First-principles data

We ran r2SCAN+rVV10 on a shorted capacitor of wurtzite Al0.67Sc0.33N (0001) on Pt(111) and under W-ended WN(0001) (8 cation planes thick, ordered alloy with zigzag chains of the rarer cation, fcc Pt and NiAs-type WN strained to fit the film, abrupt single-domain model) (remark: not checked against measurements) and found that its lower principal strain of the bottom electrode to fit the film (positive if tensile) is 1.3 %, its higher principal strain of the bottom electrode to fit the film (positive if tensile) is 1.8 %, its lower principal strain of the top electrode to fit the film (positive if tensile) is -0.3 % and its higher principal strain of the top electrode to fit the film (positive if tensile) is 0.2 %.